Simulation summary

LAK on r2SCAN geometries gives an O atom (neighbours In at 2.10 Å (which has 6 O), In at 2.14 Å (5 O), In at 2.15 Å (6 O); 2.86 Å from the defect) at interstitial H (charge -1; as H on metal; nearest metals Zn at 1.6 Å, In at 1.9 Å, Zn at 2.2 Å, In at 3.2 Å and In at 3.2 Å) in amorphous In-Zn-O with In:Zn = 1:1 (remark: such values missed their lab check; a learned potential made the glass; usually not the lowest form at this charge) a quadrupole coupling C_Q of ¹⁷O of 4.86 MHz and a field-gradient asymmetry η of 0.34. r2SCAN with semicore states gives an O atom (bonded to 3 Ga at 1.84 to 2.10 Å) (the lower in coupling of 2 such) in Ga2O3 with an amorphous structure (pristine structure from quench run 7) (remark: such values missed their lab check; a learned potential made the glass) a quadrupole coupling C_Q of ¹⁷O of 4.40 MHz. LAK on r2SCAN geometries gives an O atom (bonded to 2 In and 2 Zn; 3.41 Å from the defect) at an O vacancy with one H 2.4 Å away (charge -1; as H on metal; the missing O was bonded to 2 In and 2 Zn; the metals nearest to the vacant site are In at 1.8 Å, Zn at 2.2 Å, In at 2.4 Å, Zn at 2.4 Å and Zn at 3.5 Å) in amorphous In-Zn-O with In:Zn = 1:2 (remark: such values missed their lab check; a learned potential made the glass; it may ionize in a larger cell; metals trap two of the electrons, and in HSE06 such forms are almost never as stable as charge +1) a quadrupole coupling C_Q of ¹⁷O of 2.23 MHz. r2SCAN with semicore states predicts that an O atom (bonded to 3 In and 1 Zn at 2.02 to 2.34 Å) in amorphous In-Zn-O with In:Zn = 2:1 (pristine structure from quench run 6) (remark: such values missed their lab check; a learned potential made the glass) has a quadrupole coupling C_Q of ¹⁷O of 4.99 MHz. LAK on r2SCAN geometries predicts that an O atom (bonded to 2 In and 1 Ga at 1.77 to 2.11 Å) in amorphous In-Ga oxide (In:Ga = 1:2) (defect-free, quenched sample 7) (remark: such values missed their lab check; a learned potential made the glass; the sign means little, as η is near 1) has a quadrupole coupling C_Q of ¹⁷O of -4.01 MHz. HSE06 on r2SCAN geometries gives an O atom (bonded to 2 In and 1 Ga; 3.74 Å from the defect) at an O vacancy (charge +2; the missing O was bonded to 3 In and 1 Zn; nearest metals Zn at 2.0 Å, In at 2.2 Å, In at 2.6 Å, Zn at 2.8 Å and In at 3.2 Å) in amorphous oxide with a metal composition of In:Ga:Zn = 2:1:2 (remark: such values missed their lab check; a learned potential made the glass) a quadrupole coupling C_Q of ¹⁷O of 4.37 MHz. r2SCAN predicts that an O atom (bonded to 3 Zn; 3.17 Å from the defect) at interstitial H (charge +1; as a hydroxyl; nearest metals Ga at 2.5 Å, Zn at 2.6 Å, In at 3.0 Å, Zn at 3.0 Å and Zn at 3.1 Å) in amorphous oxide with a metal composition of In:Ga:Zn = 1:3:6 (remark: such values missed their lab check; a learned potential made the glass; the sign means little, as η is near 1) has a quadrupole coupling C_Q of ¹⁷O of 1.98 MHz and a field-gradient asymmetry η of 0.94. HSE06 on r2SCAN geometries predicts that an O atom (bonded to 1 In and 3 Zn; 3.49 Å from the defect) at an O vacancy with one H 2.2 Å away (charge -1; as H on metal; the missing O was bonded to 2 Ga and 1 Zn; the metals nearest to the vacant site are Ga at 1.6 Å, Ga at 1.6 Å, Zn at 2.1 Å, Ga at 3.2 Å and Zn at 3.4 Å) in amorphous InGaZnO4 (cooled at 3 K/ps) (remark: such values missed their lab check; a learned potential made the glass; metals trap two of the electrons, and in HSE06 such forms are almost never as stable as charge +1; the sign means little, as η is near 1) has a quadrupole coupling C_Q of ¹⁷O of -1.01 MHz. LAK on r2SCAN geometries predicts that an O atom (bonded to 1 In and 2 Ga; 2.81 Å from the defect) at an O vacancy with one H 3.0 Å away (charge -1; as H on metal; the missing O was bonded to 3 Ga; the metals nearest to the vacant site are Ga at 1.4 Å, Ga at 1.7 Å, Ga at 2.2 Å, Ga at 3.5 Å and Ga at 3.5 Å) in amorphous In-Ga-O with In:Ga = 1:5 (remark: such values missed their lab check; a learned potential made the glass; metals trap two of the electrons, and in HSE06 such forms are almost never as stable as charge +1; includes a lasting rearrangement of the glass) has a quadrupole coupling C_Q of ¹⁷O of 5.19 MHz. LAK on r2SCAN geometries predicts that an O atom (neighbours Ga at 1.92 Å (which has 5 O), Ga at 1.94 Å (3 O), Zn at 2.02 Å (4 O), Zn at 2.05 Å (4 O); 2.94 Å from the defect) at an O vacancy holding one H (charge +1; as H on metal; the missing O was bonded to 2 Ga and 2 Zn; nearest metals Ga at 2.2 Å, Zn at 2.4 Å, Ga at 2.4 Å, Zn at 2.6 Å and Ga at 3.5 Å) in amorphous Ga-Zn oxide (Ga:Zn = 2:1) (remark: such values missed their lab check; a learned potential made the glass) has a quadrupole coupling C_Q of ¹⁷O of -2.80 MHz and a field-gradient asymmetry η of 0.40. LAK on r2SCAN geometries predicts that an O atom (bonded to 3 Ga; 2.85 Å from the defect) at an O vacancy (charge +2; the missing O was bonded to 1 In and 2 Ga; nearest metals Ga at 2.4 Å, In at 2.5 Å, Ga at 3.4 Å, In at 3.4 Å and Ga at 3.4 Å) in amorphous In-Ga-Zn oxide (In:Ga:Zn = 2:3:1) (remark: such values missed their lab check; a learned potential made the glass; includes a lasting rearrangement of the glass) has a quadrupole coupling C_Q of ¹⁷O of 5.69 MHz. HSE06 on r2SCAN geometries predicts that an O atom (bonded to 1 In and 2 Ga; 2.84 Å from the defect) at an O vacancy (charge +2; the missing O was bonded to 1 In and 2 Ga; nearest metals In at 1.8 Å, Ga at 2.2 Å, Ga at 2.5 Å, In at 3.2 Å and Ga at 3.5 Å) in amorphous oxide with a metal composition of In:Ga:Zn = 1:4:1 (remark: such values missed their lab check; a learned potential made the glass; includes a lasting rearrangement of the glass) has a quadrupole coupling C_Q of ¹⁷O of 5.42 MHz. LAK on r2SCAN geometries predicts that an O atom (bonded to 4 In; 3.99 Å from the defect) at an O vacancy with one H 4.1 Å away (charge +1; as H on metal; the missing O was bonded to 4 In; the metals nearest to the vacant site are In at 2.2 Å, In at 2.3 Å, In at 2.5 Å, In at 2.7 Å and Zn at 2.9 Å) in amorphous In-Zn-O with In:Zn = 5:1 (remark: such values missed their lab check; a learned potential made the glass) has a quadrupole coupling C_Q of ¹⁷O of 1.45 MHz. r2SCAN with semicore states gives an O atom (bonded to 3 In at 2.04 to 2.07 Å) in amorphous oxide with a metal composition of In:Ga:Zn = 1:2:1 (pristine structure from quench run 8) (remark: such values missed their lab check; a learned potential made the glass) a quadrupole coupling C_Q of ¹⁷O of 3.77 MHz. HSE06 on r2SCAN geometries gives an O atom (bonded to 2 In and 2 Zn; 2.89 Å from the defect) at an O vacancy with one H 2.4 Å away (charge -1; as H on metal; the missing O was bonded to 1 In and 3 Zn; the metals nearest to the vacant site are In at 1.7 Å, Zn at 1.8 Å, Zn at 2.0 Å, Zn at 2.3 Å and In at 3.3 Å) in amorphous In-Zn oxide (In:Zn = 1:3) (remark: such values missed their lab check; a learned potential made the glass; it may ionize in a larger cell; metals trap two of the electrons, and in HSE06 such forms are almost never as stable as charge +1) a quadrupole coupling C_Q of ¹⁷O of -3.06 MHz. LAK on r2SCAN geometries predicts that an O atom (bonded to 3 In and 1 Zn; 2.88 Å from the defect) at an O vacancy (charge 0; the missing O was bonded to 3 In and 1 Ga; nearest metals Ga at 1.5 Å, In at 2.2 Å, In at 2.2 Å, In at 2.8 Å and In at 3.6 Å) in amorphous oxide with a metal composition of In:Ga:Zn = 10:1:1 (remark: such values missed their lab check; a learned potential made the glass; the structure isn't a minimum in HSE06; includes a lasting rearrangement of the glass; the sign means little, as η is near 1) has a quadrupole coupling C_Q of ¹⁷O of -2.74 MHz. HSE06 on r2SCAN geometries gives an O atom (bonded to 3 In and 1 Ga; 3.62 Å from the defect) at interstitial H (charge +1; as a hydroxyl; nearest metals Ga at 2.3 Å, In at 2.7 Å, In at 2.7 Å, In at 2.9 Å and In at 2.9 Å) in amorphous In-Ga-Zn oxide (In:Ga:Zn = 3:1:2) (remark: such values missed their lab check; a learned potential made the glass; includes a lasting rearrangement of the glass) a quadrupole coupling C_Q of ¹⁷O of 1.77 MHz. r2SCAN predicts that an O atom (bonded to 2 Ga and 1 Zn; 2.96 Å from the defect) at interstitial H (charge +1; as a hydroxyl; nearest metals Ga at 2.4 Å, Zn at 2.6 Å, Ga at 3.2 Å, Zn at 3.4 Å and Zn at 3.6 Å) in amorphous Ga-Zn-O with Ga:Zn = 1:1 (remark: such values missed their lab check; a learned potential made the glass; includes a lasting rearrangement of the glass) has a quadrupole coupling C_Q of ¹⁷O of 5.18 MHz and a field-gradient asymmetry η of 0.07. HSE06 on r2SCAN geometries gives an O atom (bonded to 2 In and 1 Ga; 2.98 Å from the defect) at interstitial H (charge -1; as H on metal; nearest metals In at 1.8 Å, Ga at 2.4 Å, Ga at 2.9 Å, In at 2.9 Å and Zn at 3.0 Å) in amorphous oxide with a metal composition of In:Ga:Zn = 3:2:1 (remark: such values missed their lab check; a learned potential made the glass; usually not the lowest form at this charge) a quadrupole coupling C_Q of ¹⁷O of 5.66 MHz. LAK on r2SCAN geometries gives an O atom (bonded to 3 In at 2.08 to 2.26 Å) in amorphous In-Ga-O with In:Ga = 3:1 (pristine structure from quench run 8) (remark: such values missed their lab check; a learned potential made the glass) a quadrupole coupling C_Q of ¹⁷O of 4.27 MHz. r2SCAN gives an O atom (bonded to 1 In and 2 Ga; 3.29 Å from the defect) at interstitial H (charge -1; as H on metal; nearest metals In at 1.8 Å, Ga at 2.9 Å, Ga at 3.0 Å, Ga at 3.2 Å and Ga at 3.3 Å) in amorphous In-Ga-O with In:Ga = 1:1 (remark: such values missed their lab check; a learned potential made the glass; usually not the lowest form at this charge; the sign means little, as η is near 1) a quadrupole coupling C_Q of ¹⁷O of -3.20 MHz and a field-gradient asymmetry η of 0.92. LAK on r2SCAN geometries predicts that an O atom (bonded to 2 In and 1 Zn; 3.08 Å from the defect) at an O vacancy (charge +2; the missing O was bonded to 2 Ga and 1 Zn; nearest metals Ga at 1.8 Å, Zn at 1.9 Å, Ga at 2.7 Å, Ga at 2.7 Å and Ga at 3.4 Å) in amorphous oxide with a metal composition of In:Ga:Zn = 2:1:1 (remark: such values missed their lab check; a learned potential made the glass) has a quadrupole coupling C_Q of ¹⁷O of 4.26 MHz. r2SCAN predicts that an O atom (bonded to 1 In and 2 Ga; 2.93 Å from the defect) at an O vacancy (charge +2; the missing O was bonded to 1 Ga and 3 Zn; nearest metals Zn at 2.2 Å, Zn at 2.3 Å, Zn at 2.3 Å, Ga at 2.7 Å and Zn at 3.2 Å) in amorphous oxide with a metal composition of In:Ga:Zn = 1:1:2 (remark: such values missed their lab check; a learned potential made the glass) has a quadrupole coupling C_Q of ¹⁷O of 5.16 MHz and a field-gradient asymmetry η of 0.44. HSE06 on r2SCAN geometries gives an O atom (bonded to 2 Ga and 1 Zn; 3.87 Å from the defect) at an O vacancy (charge +2; the missing O was bonded to 1 Ga and 2 Zn; nearest metals Zn at 1.8 Å, Ga at 1.9 Å, Zn at 2.2 Å, Ga at 3.1 Å and Zn at 3.4 Å) in amorphous Ga-Zn-O with Ga:Zn = 1:2 (remark: such values missed their lab check; a learned potential made the glass; includes a lasting rearrangement of the glass) a quadrupole coupling C_Q of ¹⁷O of 4.66 MHz. r2SCAN predicts that an O atom (bonded to 4 Zn; 3.42 Å from the defect) at interstitial H (charge +1; as a hydroxyl; nearest metals Zn at 2.3 Å, Zn at 2.3 Å, Zn at 2.4 Å, Zn at 2.6 Å and Zn at 2.9 Å) in amorphous Ga-Zn oxide (Ga:Zn = 1:5) (remark: such values missed their lab check; a learned potential made the glass) has a quadrupole coupling C_Q of ¹⁷O of 1.93 MHz and a field-gradient asymmetry η of 0.56. LAK on r2SCAN geometries gives an O atom (bonded to 1 In, 1 Ga and 1 Zn; 2.55 Å from the defect) at interstitial H (charge -1; as H on metal; nearest metals Zn at 1.8 Å, Ga at 1.8 Å, Zn at 2.2 Å, Zn at 2.5 Å and Zn at 2.7 Å) in amorphous oxide with a metal composition of In:Ga:Zn = 1:1:4 (remark: such values missed their lab check; a learned potential made the glass; usually not the lowest form at this charge) a quadrupole coupling C_Q of ¹⁷O of 4.73 MHz. HSE06 on r2SCAN geometries gives an O atom (bonded to 2 In and 1 Zn; 3.01 Å from the defect) at interstitial H (charge -1; as H on metal; nearest metals Zn at 1.6 Å, In at 1.9 Å, In at 3.1 Å, In at 3.3 Å and Zn at 3.5 Å) in amorphous oxide with a metal composition of In:Ga:Zn = 2:1:3 (remark: such values missed their lab check; a learned potential made the glass; usually not the lowest form at this charge) a quadrupole coupling C_Q of ¹⁷O of 4.92 MHz. r2SCAN gives an O atom (bonded to 2 Ga and 1 Zn; 3.30 Å from the defect) at an O vacancy (charge +2; the missing O was bonded to 3 Ga; nearest metals Ga at 2.0 Å, Ga at 2.2 Å, Ga at 2.2 Å, Ga at 3.1 Å and Ga at 3.6 Å) in amorphous Ga-Zn-O with Ga:Zn = 5:1 (remark: such values missed their lab check; a learned potential made the glass) a quadrupole coupling C_Q of ¹⁷O of 5.98 MHz and a field-gradient asymmetry η of 0.36. r2SCAN predicts that an O atom (bonded to 1 In and 3 Zn; 3.54 Å from the defect) at an O vacancy holding one H (charge +1; as H on metal; the missing O was bonded to 2 In and 2 Zn; nearest metals Zn at 2.0 Å, Zn at 2.0 Å, In at 2.2 Å, In at 2.9 Å and Zn at 3.2 Å) in amorphous In-Zn-O with In:Zn = 1:5 (remark: such values missed their lab check; a learned potential made the glass; the sign means little, as η is near 1) has a quadrupole coupling C_Q of ¹⁷O of -2.27 MHz and a field-gradient asymmetry η of 0.92. HSE06 on r2SCAN geometries predicts that an O atom (bonded to 2 In and 2 Zn; 3.20 Å from the defect) at interstitial H (charge -1; as a hydroxyl; nearest metals Zn at 2.6 Å, Zn at 2.6 Å, In at 2.6 Å, In at 2.6 Å and Ga at 2.7 Å) in amorphous oxide with a metal composition of In:Ga:Zn = 5:1:3 (remark: such values missed their lab check; a learned potential made the glass; metals trap two of the electrons, and in HSE06 such forms are almost never as stable as charge +1; includes a lasting rearrangement of the glass) has a quadrupole coupling C_Q of ¹⁷O of -0.53 MHz. LAK on r2SCAN geometries predicts that an O atom (bonded to 2 In, 1 Ga and 1 Zn; 2.67 Å from the defect) at an O vacancy holding one H (charge -1; as H on metal; the missing O was bonded to 2 In and 1 Ga; nearest metals Ga at 1.6 Å, In at 1.7 Å, In at 2.4 Å, Zn at 3.3 Å and Zn at 3.7 Å) in amorphous In-Ga-Zn oxide (In:Ga:Zn = 5:1:6) (remark: such values missed their lab check; a learned potential made the glass; it may ionize in a larger cell; metals trap two of the electrons, and in HSE06 such forms are almost never as stable as charge +1) has a quadrupole coupling C_Q of ¹⁷O of 2.91 MHz. r2SCAN gives an O atom (bonded to 1 In and 2 Ga; 1.99 Å from the defect) at interstitial H (charge +1; as a hydroxyl; nearest metals In at 2.6 Å, In at 2.8 Å, In at 2.8 Å, Ga at 3.3 Å and In at 3.6 Å) in amorphous In-Ga oxide (In:Ga = 2:1) (remark: such values missed their lab check; a learned potential made the glass) a quadrupole coupling C_Q of ¹⁷O of 2.80 MHz and a field-gradient asymmetry η of 0.61.